DFT results

When Fe5Pt4Ni7 in Pmmm is calculated with PBEsol, the density of states within about 0.4 eV of the Fermi level is 0.903 states/eV per atom, the spin polarisation near the Fermi level is -46.08 %, the shear modulus (Hill average) is 109.0 GPa, the Young's modulus (Hill average) is 282.5 GPa, the largest spin moment on one atom is 3.016 μB and the Poisson's ratio (Hill average) is 0.296.
When a (001)-oriented surface of WPt12 in Im-3 (d_slab = 7.4 Å) is calculated with BLYP, the density of states within about 0.2 eV of the Fermi level is 1.172 states/eV per atom.
When Ni3CuAl4 in Pmmm is calculated with LDA (VWN), the density of states within about 0.4 eV of the Fermi level is 0.333 states/eV per atom.
When antimony replacing tellurium (Sb_Te) (site 1 of 3) in WMoSeTe3 in Pmm2 (1-in-12 replacement) is calculated with r2SCAN+rVV10, the lattice constant a is 3.486 Å, the lattice constant b is 13.79 Å, the lattice constant c is 6.047 Å, the mean distance from the doped site to its 3 nearest neighbours is 2.751 Å and the change in volume per atom is -1.011 %.
When CuGa2AsSe2 in Cmc2_1 is calculated with r2SCAN+D3(BJ)-ATM, the energy of formation is -0.42 eV/atom.
When Mn2Co3Ge in Cmmm is calculated with r2SCAN, the net moment is 1.57 μB/atom.
When a (110)-oriented surface of CaZrIr2 in P4/mmm (d_slab = 6.8 Å) is calculated with LDA, the density of states within about 0.2 eV of the Fermi level is 0.676 states/eV per atom.
In the lab, NiO (Fm-3m) shows an ordered moment of 1.77 μB (for Ni). When NiO in Fm-3m is calculated with r2SCAN+rVV10 (remark: not the ground state), the largest spin moment on one atom is 1.700 μB.
When Al4Se3SCl4 in P3m1 is calculated with rev-vdW-DF2, the mean electron mass is 0.27 m_e.
When antimony replacing selenium (Sb_Se) in MgCd2SSe2 in Imm2 (1-in-10 replacement) is calculated with r2SCAN, the substitution energy is 2.79 eV.
When Ti substituting for Sc in Sc2C3N6 in R-3c (1 in 8) is calculated with r2SCAN (remark: doubtful: the run may have ended in a false, metastable or unconverged electronic or spin state), the largest spin moment on one atom is 0.727 μB.
When a neutral bromine vacancy (V_Br) in CsInBr2 in C2/c (32 atoms per supercell) is calculated with LDA, the net spin moment of the cell is 1 μB and the largest spin moment on one atom is 0.472 μB.
We ran LDA on ZnCdSn2S2Cl4 in C2/m (remark: doubtful: it includes the strain energy of another functional's geometry) and found that its energy of mixing from CdSnSCl2 and ZnSnSCl2 in the Cmcm structure is -1.987 meV/atom.
We ran HSE06 on phosphorus replacing oxygen (P_O) (next to 3 Nb) in R-Nb2O5 (1-in-30 replacement) and found that its substitution energy is 6.86 eV.
We ran PBEsol+DMFT on a (111) slab of Ti3Te (~7 Å thick) and found that its largest lasting moment of a d shell in the paramagnet is 0.386 μB and its largest instantaneous moment of a d shell is 1.743 μB.
When CdHg3Te4 in I-42m is calculated with HSE06, the computed band gap is 0.29 eV.